Calculated properties

formula, symmetry, case, theory, result
ordered Al0.5Ga0.5P, #115, "SL with (m, n) = (3, 3)", PBEsol, isotropic average of the lattice thermal conductivity tensor at 300 K 39.52 W/m·K; lattice thermal conductivity perpendicular to the c axis at 300 K 44.91 W/m·K; lattice thermal conductivity κL along c at 300 K 28.73 W/m·K; lattice thermal conductivity (κxx + κyy + κzz)/3 at 300 K with one isotope per element 40.68 W/m·K
NiAu2In4, #166, -, r2SCAN, theoretical band gap Eg 0.00 eV